Calculated properties

According to r2SCAN+rVV10, Cs2KSmCl6 in Fm-3m, No. 225 has an energy of formation of -2.5 eV per atom. At the r2SCAN+rVV10 level, Bi4O5S in Pmn21, No. 31 shows an energy of formation of -1.2 eV per atom. At the DFT-r2SCAN level, Gd2Au2Sn in P4/mbm, No. 127 shows an energy of formation of -0.9 eV per atom. According to r2SCAN+U, CeU2O6 in C2/c, No. 15 has an energy of formation of -3.7 eV per atom.